PBEsol gives GeSi5N8 in Pm (+3% biaxial strain in the (001) plane, other dimensions held) a mean electron mass of 0.43 electron masses.